Computed values

- CaCdSn2O6 (R3): DFT (r2SCAN) calculated energy band gap 2.51 eV
- O₄TiV (Pc): DFT (PBEsol) (remark: doubtful: it includes the strain energy of another functional's geometry) ΔE_f -2.75 eV/atom
- As₂MnY (P4/nmm): DFT (PBEsol) density of electronic states g(E) within roughly 0.2 eV on either side of the Fermi level 0.442 states/eV per atom, spin polarisation of the electronic states near the Fermi level 1.45 %, largest on-site spin moment 1.907 μ_B
- diamond (C), (111) face, 8.2-Å-thick slab passivated with hydrogen: DFT (PBE) (remark: doubtful) calculated lowest direct bandgap 5.070 eV [expt.: bulk C (diamond, Fd-3m): smallest direct gap 7.4 eV (single crystal, 300 K, type IIa, optical)]
- O₂SbTl (P4mm), Pb incorporated on the Sb sublattice, 1 in every 8, with -2.25% equibiaxial strain parallel to (001) in the ordered crystal's frame: rev-vdW-DF2 (remark: doubtful) lattice constant c 5.325 Å, relative change in volume per atom -1.303 %
- NbS₃TeW (P3m1): DFT (LDA) (remark: doubtful) density of electronic states g(E) within roughly 0.4 eV on either side of the Fermi level 0.484 states/eV per atom
- GeSi₄ (R3m): rev-vdW-DF2 calculated largest gap near E_F 0.527 eV, calculated occupied-unoccupied gap 0.527 eV [expt.: Si0.8Ge0.2 (alloy, amorphous): optical gap 1.62 eV (film, hydrogenated (a-Si1-xGex:H), glow discharge)]
- BaSrHf2O6 (Cmmm), N substituting for O (site 2 of 3), 8.33% N: DFT (PBEsol) total spin moment per cell 0.999 μ_B, largest on-site spin moment 0.474 μ_B